Simulation summary

r2SCAN+U shifted to the HSE06 gap gives UV2O6 in P42/mnm a calculated optical absorption onset relative to E<sub>g</sub> of 0.07 eV, an energy at which direct absorption first reaches 10 per micrometre of 2.28 eV, a linear absorption coefficient (direct transitions, 589 nm) of 4.5 per μm and an ideal PCE at 0.5 μm absorber thickness (direct transitions only) of 24.1 %.